Computed values

Formula, Symmetry, System, Method, Remark, Surface energy γ [J/m²]
tetragonal Al4AuPd (101), P4/mmm, d_slab = 13.7 Å, r²SCAN+D3(BJ)-ATM+SOC, doubtful: it includes the strain energy of another functional's geometry, 1.42
tetragonal AuNb2 (100), P4/nmm, d_slab = 10.1 Å, MACE-MPA-0 (machine-learned potential), -, 1.89
orthorhombic In5P2Sb3 (010), Immm, d_slab = 11.5 Å, HISS, doubtful: it includes the strain energy of another functional's geometry, 0.19
rutile ruthenium dioxide (100), -, d_slab = 11.2 Å, DFT (r2SCAN), doubtful: it includes the strain energy of another functional's geometry, 1.72
2H delafossite silver aluminate (10-10), -, d_slab = 10.0 Å, hybrid DFT (HSE06), -, 0.82
monoclinic Al3Cu2Sr4 (010), C2/m, d_slab = 6.0 Å, hybrid DFT (HSE06), doubtful: it includes the strain energy of another functional's geometry, 0.71
rhombohedral Co3Cu3Pt (11-20), R3m, d_slab = 6.4 Å, EAM (force field), -, 2.15
monoclinic Bi2Ge2Se5 (010), Cm, d_slab = 11.5 Å, PET-OMAD-S (machine-learned potential), -, 0.15